Computed values

SrNi2Al9 in P6/mmm, no. 191, structure optimized with r2SCAN by r²SCAN → v_F (Fermi-surface average) 6.86 ×10⁵ m/s
B19 WIr, crystal structure from r2SCAN, cell edges b, a, c in order of increasing length by LAK → v_F (Fermi-surface average) 6.80 ×10⁵ m/s
tetragonal CaSi2, structure optimized with r2SCAN by LAK → v_F (Fermi-surface average) 7.67 ×10⁵ m/s
OsGe2 in C2/m, no. 12, relaxed using the r2SCAN functional, b the shortest axis and a the longest by r²SCAN (remark: its Fermi surface is small, so slight doping could change this greatly; it has a gap, or nearly one, in some functional, so may be no metal) → v_F (Fermi-surface average) 2.25 ×10⁵ m/s
LaIr2B2C in I4/mmm, no. 139, structure optimized with r2SCAN by LAK → v_F (Fermi-surface average) 5.99 ×10⁵ m/s
NaTl-type LiCd, structure optimized with r2SCAN by GGA-PBEsol → v_F (Fermi-surface average) 10.8 ×10⁵ m/s
Pt2Ga3 in P-3m1, no. 164, structure optimized with r2SCAN by r²SCAN → v_F (Fermi-surface average) 9.46 ×10⁵ m/s
CuNbTe2 in P2_1/m, no. 11, crystal structure from r2SCAN, cell edges b, a, c in order of increasing length by HSE → v_F (Fermi-surface average) 3.89 ×10⁵ m/s
Hf3Nb2Ga3 in P63/mcm, r2SCAN structure by LAK → v_F (Fermi-surface average) 4.11 ×10⁵ m/s
ZrPdSi in Pnma, no. 62, crystal structure from r2SCAN, cell edges b, a, c in order of increasing length by GGA-PBEsol → v_F (Fermi-surface average) 3.26 ×10⁵ m/s
Lu4PdGa12 in Im-3m, no. 229, structure optimized with r2SCAN by GGA-PBEsol → v_F (Fermi-surface average) 7.11 ×10⁵ m/s
PtPb4 in P4/nbm, r2SCAN structure by HSE → v_F (Fermi-surface average) 8.33 ×10⁵ m/s
LaRh2Si2 in I4/mmm, no. 139, structure optimized with r2SCAN by r2SCAN + spin-orbit coupling → v_F (Fermi-surface average) 5.34 ×10⁵ m/s
TiPdSi in Pnma, no. 62, crystal structure from r2SCAN, cell edges b, a, c in order of increasing length by HSE → v_F (Fermi-surface average) 2.99 ×10⁵ m/s
AgO in P42/mmc, r2SCAN structure by GGA-PBEsol → v_F (Fermi-surface average) 3.98 ×10⁵ m/s
CaCu5-type LaCu5 in P6/mmm, r2SCAN structure by HSE → v_F (Fermi-surface average) 6.18 ×10⁵ m/s
LaPtSn in P-62m, r2SCAN structure by GGA-PBEsol → v_F (Fermi-surface average) 3.80 ×10⁵ m/s
LaRh3 in R-3m, no. 166, structure optimized with r2SCAN by r2SCAN + spin-orbit coupling → v_F (Fermi-surface average) 3.14 ×10⁵ m/s
Co2Si-type Ni2Ge, crystal structure from r2SCAN, cell edges b, a, c in order of increasing length by LAK → v_F (Fermi-surface average) 4.36 ×10⁵ m/s
Pd3TlH in Pm-3m, r2SCAN structure by LAK → v_F (Fermi-surface average) 7.62 ×10⁵ m/s
AlB2-type YB2 in P6/mmm, no. 191, structure optimized with r2SCAN by r²SCAN → v_F (Fermi-surface average) 6.76 ×10⁵ m/s
Li2PtGa in F-43m, r2SCAN structure by r²SCAN → v_F (Fermi-surface average) 10.0 ×10⁵ m/s
NaHg2 in P6/mmm, no. 191, structure optimized with r2SCAN by r²SCAN (remark: the lattice has imaginary phonons at 295 K in one or more functionals) → v_F (Fermi-surface average) 11.4 ×10⁵ m/s
KHg2 in Imma, no. 74, r2SCAN-relaxed structure, a < b < c by HSE → v_F (Fermi-surface average) 7.56 ×10⁵ m/s